Computed values

| crystal | space group | case | theory | remark | substitution energy [eV] |
|---|---|---|---|---|---|
| YMnGeO5 | P-1 | In substituting for Ge, 1 in 4 | HSE06 | - | 2.61 |
| Al2In2PSb3 | #1 | substitutional Bi impurity at the Sb site (Bi(Sb)) (site 2 of 3), 1/12 substitution | PBEsol | - | 0.46 |
| GeHf2 | #140 | substitutional Cr impurity at the Ge site (Cr(Ge)), 1/8 substitution | MS1 | - | 3.24 |
| AlGeY | #139 | substitutional Hf impurity at the Y site (Hf(Y)), 1/10 substitution | HSE06 | doubtful: it includes the strain energy of another functional's geometry | 0.95 |
| Pd3Si4Y2Zn | #115 | substitutional Au impurity at the Pd site (Au(Pd)) (4-fold site), 1/12 substitution | SevenNet-0 (machine-learned potential) | - | 0.74 |
| BaLa2O5Zn | #140 | substitutional Cd impurity at the Zn site (Cd(Zn)), 1/4 substitution | PBEsol+D3(BJ) | doubtful: it includes the strain energy of another functional's geometry | 1.75 |
| D022 InPd3 | - | substitutional Pt impurity at the In site (Pt(In)), 1/8 substitution | r²SCAN+rVV10 | - | 1.97 |
| CuS8Sc4Y | #160 | substitutional Br impurity at the S site (Br(S)) (next to 1 Cu and 3 Sc), 1/16 substitution | r2SCAN | - | 0.47 |
| Ba2CoO6Pt | #225 | substitutional Zn impurity at the Co site (Zn(Co)), 1/4 substitution | PBEsol | not the ground state | -0.62 |
| Ge3Hf5 | #193 | substitutional In impurity at the Ge site (In(Ge)), 1/12 substitution | PBEsol | - | 1.72 |
| scheelite-type CaMoO4 | - | substitutional Si impurity at the O site (Si(O)), 1/16 substitution | HSE06 | - | 6.60 |
| TaSi2C3 | Cm | Sc substituting for Ta (site 2 of 2), 1 in 6 | r²SCAN+SOC | - | -1.36 |
| 3R-MoS2 | R3m | V substituting for Mo, 1 in 12 | LDA | doubtful: it includes the strain energy of another functional's geometry | -0.25 |
| hexagonal Mn3Sn | #194 | substitutional Si impurity at the Sn site (Si(Sn)), 1/6 substitution | HSE06 | doubtful: it includes the strain energy of another functional's geometry | 0.53 |
| Hf3Si2 | P4/mbm | Ir substituting for Si, 1 in 12 | HSE06 | doubtful: it includes the strain energy of another functional's geometry | 0.75 |
| NiSnU | #216 | substitutional Cu impurity at the Ni site (Cu(Ni)), 1/8 substitution | PET-OMat-S (machine-learned potential) | - | 0.86 |
| NbSe2 | #187 | substitutional Ge impurity at the Se site (Ge(Se)) (site 4 of 4), 1/24 substitution | rVV10 | - | 2.37 |
| AuBaO2 | #194 | substitutional S impurity at the O site (S(O)), 1/16 substitution | HSE06 | doubtful: the cells may be in different spin or electronic states, so their differences needn't come from the stated change | 0.76 |
| As3Nb4P3Ta2 | #5 | substitutional Ge impurity at the P site (Ge(P)) (next to 3 Nb and 3 Ta), 1/9 substitution | SG4 | doubtful: it includes the strain energy of another functional's geometry | 1.65 |
| AgPd4Sc3 | #166 | substitutional Co impurity at the Pd site (Co(Pd)) (next to 3 Ag, 6 Pd and 5 Sc), 1/16 substitution | PBEsol | - | 1.37 |
| Ni3Sn | P63/mmc | Cd substituting for Ni, 1 in 18 | HSE06 | - | 0.81 |
| As4Hf2Ni2Pt2Ti | #6 | substitutional Pd impurity at the Ni site (Pd(Ni)) (9-fold site), 1/6 substitution | HSE06 | - | -0.03 |
| β-AuTi3 | - | substitutional Mn impurity at the Ti site (Mn(Ti)), 1/24 substitution | r²SCAN+rVV10 | doubtful: the cells may be in different spin or electronic states, so their differences needn't come from the stated change | 0.02 |
| Al2Co4NbTi | #115 | substitutional Ta impurity at the Nb site (Ta(Nb)), 1/4 substitution | vdW-DF-cx | doubtful: it includes the strain energy of another functional's geometry | -0.17 |